pristine p(2×2)-reconstructed Ge(100) with buckled dimers, surface Ge atom (bonded to 3 Ge, and to Cl of the adsorbate; 0.4 Å below the adsorbate-free surface's top heavy atom) beside reacted GeCl4 (split into Cl2Ge (on Ge) and 2 × Cl (on Ge)), surface concentration Γ = 0.78 nm⁻²
functional: HSE06 ΔSCF on r2SCAN+rVV10 geometries
remark: its lab check passed, but had no case like this; a 3p hole stands in for the 3d one; other products may be lower
binding energy Eb of the germanium 3d5/2 level with respect to the vacuum level of the surface without adsorbates (calibrated to one measured line): 34.07 eV
binding energy offset of the germanium 3d5/2 photoemission peak from the substrate's own peak: 0.25 eV

Si₀.₅Ge₀.₅(100)-p(2×2) (clean, asymmetric-dimer model), surface Ge atom (bonded to 2 Ge and Si, and to C of the adsorbate; 0.4 Å below the adsorbate-free surface's top heavy atom) beside reacted InMe3 (split into CH3In (on Ge and Si), CH3 (on Ge) and CH3 (on Si)), surface concentration Γ = 0.82 nm⁻²
functional: PBEsol ΔSCF on r2SCAN+rVV10 geometries
remark: its lab check passed, but had no case like this; one random arrangement of the alloy; a 3p hole stands in for the 3d one; other products may be lower
binding energy Eb of the germanium 3d5/2 level with respect to the vacuum level of the surface without adsorbates (calibrated to one measured line): 34.13 eV
binding energy offset of the germanium 3d5/2 photoemission peak from the substrate's own peak: 0.20 eV